Computed values

crystal & symmetry & case & method & remark & spin moment per Sm atom [Bohr magnetons] & experimental value \\
\hline
NaCl-type SmTe & - & 4f electrons in the valence & r²SCAN & - & 5.83 & - \\
α-Sm & R-3m, #166 & - & AM05 & 4f moments left out & 0.00 & ordered moment 0.1 μB (rhombohedral, for Sm) \\